Computed values

* WCu2Ni [Pmmm]: HSE06 atomic volume 13 A^3/atom
* Mg2CdZn2Te5 [R3m]: PBEsol atomic volume 31 A^3/atom
* Hg2Ag3 [C2/m]: SOGGA atomic volume 18 A^3/atom
* Mg2InGa [P4/mmm]: SG4 atomic volume 20 A^3/atom